Simulation summary

## C12H16AgClN4O6 (P-421c), (001) surface, ending in 2 H over 2 H (out of H2O2), 2 C (out of C2N2), 2 H, C2O (out of C4O), half a plane of H, 2 C (out of C4O), 2 N (out of C2N2), 2 O (out of H2O2) and AgCl
r²SCAN+rVV10 results
E_cleav: 33.7 meV/Å^2
isotropic part of the surface stress tensor (positive for tension): -0.1 N/m

## La2Si3O9 (C2/m), (100) surface, ending in O over LaO, from the bulk band edges
HSE06 results
valence band maximum below the vacuum level: 7.12 eV

## Ga2AlN3 (Imm2, No. 44), N_i defect, in the growth regime where the defect forms most readily
r²SCAN with HSE06 band edges results
formation energy at the VBM for charge state +3: 3.42 eV
formation energy at the VBM for charge state +2: 3.19 eV
formation energy at the VBM for charge state +1: 3.60 eV
formation energy at the VBM for charge state 0: 5.96 eV
formation energy at the VBM for charge state -1: 8.60 eV

## La3Sn(110) surface (Pm-3m, No. 221), LaSn termination above 2 La and, on the other side, 2 La termination above LaSn
r2SCAN results
mean specific surface energy: 0.95 J m-2
mean tensile surface stress averaged over in-plane directions: 0.7 N/m